DFT results

Compound  Symmetry  Case  Method  Remark  Result  experiment
AuAgBr6  P312  -  DFT (r2SCAN)  -  volumetric mass density 5.835 g/cm3; mean NN distance 2.577 Å; unit cell dimension a 6.445 Å; c-axis length 6.204 Å; mean first-shell distance ⟨R⟩ for the Br site 2.551 Å  -
Sr2Ca4Te3Se3  C2/m  -  AM05  doubtful: it includes the strain energy of another functional's geometry  E_f -1.80 eV/atom  -
rhombohedral AgCN  R3m  -  rVV10  -  lowest zone-center optical phonon frequency (negative if imaginary) 130.5 1/cm  -
rhombohedral ordered Sn0.2Si0.3Ge0.5  R3m  -  PET-OMAD-S (machine-learned potential)  -  E_f 0.07 eV/atom  -
hexagonal Pd5In  P-62m  on the lattice of Ag5In  optB88-vdW  -  calculated band gap 0.00 eV  -
rhombohedral Cd5Sn3Se8  R-3m  -3% biaxial strain in the (0001) plane  optPBE-vdW  -  volume per atom 24.9 Å3/atom  -
tetragonal Pd4Mg3Al  I4/mmm  -  DFT (r2SCAN)  -  volume per atom 15.3 Å3/atom  -
cubic MgYNiCu  F-43m  -  DFT (r2SCAN)  -  E_f -0.18 eV/atom  -
triclinic ordered Al0.5Ga1.5Se3  P1  on the lattice of AlGa3S6  rSCAN  -  calculated minimum direct band gap 1.584 eV  -
rhombohedral Cu4Ni2Sn3Sb3  R32  -  PET-OMat-S (machine-learned potential)  -  volume per atom 18.7 Å3/atom  -
monoclinic Lu2TaNbO8  P2  -  DFT (PBEsol)  -  volume per atom 11.7 Å3/atom  -
tetragonal NbIn3  I4/mmm  -  PET-OMat-S (machine-learned potential)  -  E_f 0.07 eV/atom  -
trigonal Nb3Mo3Al2C4  P3m1  -  MS1  doubtful: it includes the strain energy of another functional's geometry  E_f -0.19 eV/atom  -
cubic TiPtSi  F-43m  -0.5% biaxial strain in the (001) plane  DFT (PBEsol)  without LO-TO splitting  top zone-centre optical mode 300 1/cm  -
tetragonal Rb2TeO2F4  I4/m  -2.4% uniaxial strain along [001], other dimensions held  SevenNet-l3i5 (machine-learned potential)  -  elastic strain energy 0.799 meV atom⁻¹; σ (uniaxial, tension positive) -0.506 GPa  -
tetragonal V2Si  I4/mcm  -  SevenNet-l3i5 (machine-learned potential)  -  K0 198 GPa  -
tetragonal Ti4RuPd  P4/mmm  -1% biaxial strain in the (001) plane  DFT (r2SCAN)  doubtful: the average over energy may be far from the value at the Fermi level itself, and can even change the other way  DOS within ~0.2 eV of EF 0.663 states/eV per atom  -
tetragonal Sn8PbSi  I-4  -  DFT-LDA  -  DOS within ~0.2 eV of EF 0.026 states/eV per atom; Hill shear modulus 28.71 GPa; aggregate Young's modulus Y (VRH) 71.69 GPa; second-order elastic constant C11 80.52 GPa; second-order elastic constant C12 28.41 GPa; second-order elastic constant C13 33.67 GPa  -
MgY2InO  P4/mmm  -  MACE-MPA-0 (machine-learned potential)  -  volume per atom 22.8 Å3/atom  -
Pb4CdSTe4  R-3m  at 6 GPa  DFT (PBEsol)  -  lowest zone-center optical phonon frequency (negative if imaginary) 40.11 1/cm  -
orthorhombic HfTaW4  Cmmm  on the lattice of TiTaW4  hybrid DFT (HSE06)  -  DOS within ~0.2 eV of EF 0.485 states/eV per atom  -
rhombohedral AgTaO3  R-3c  -  SevenNet-l3i5+D3(BJ) (machine-learned potential)  without LO-TO splitting  top zone-centre optical mode 899 1/cm  -
rhombohedral ZrTe2  R-3m  -  r2SCAN+D3(BJ)  -  volumetric mass density 6.111 g/cm3; mean NN distance 2.902 Å; unit cell dimension a 3.983 Å; c-axis length 41.11 Å; average distance from the Te site to its 3 nearest neighbors 2.903 Å  ZrTe2 (P-3m1): density 6.38 g/cm³
rhombohedral WSiC2  R3m  -  DFT (r2SCAN)  -  product of resistivity and electron mean free path in the ab plane 13.44 10⁻¹⁶ Ω m²; out-of-plane (c-axis) ρλ product 27.37 10⁻¹⁶ Ω m²  -
tetragonal B2GaAl2N5  I-4m2  -  TM  -  me* 0.52 m₀  -
tetragonal La2FeAlO6  I4/m  -  DFT (r2SCAN)  not the ground state; without LO-TO splitting  top zone-centre optical mode 738 1/cm  -
hexagonal V2CSn  P63/mmc  on the lattice of V2CGe  SOGGA11  -  DOS within ~0.2 eV of EF 0.698 states/eV per atom  -
trigonal InGa3P3Sb  P3m1  -  DFT (r2SCAN)  -  volume per atom 23.7 Å3/atom  -
rhombohedral Sr3Zn3BiAs2H3  R3  at 10 GPa  PET-OMat-S (machine-learned potential)  without LO-TO splitting  top zone-centre optical mode 1276 1/cm  -
MnFeCoSn  Pmmm  on the lattice of MnCoRuSn  DFT (r2SCAN)  doubtful; without LO-TO splitting  top zone-centre optical mode 273 1/cm  -
rhombohedral BaPd2Sn  R-3m  -  DFT (r2SCAN)  without LO-TO splitting  top zone-centre optical mode 183 1/cm  -
magnesite (MgCO3)  -  -4.5% uniaxial strain along [1-100]  optB88-vdW  -  calculated minimum direct band gap 5.595 eV  -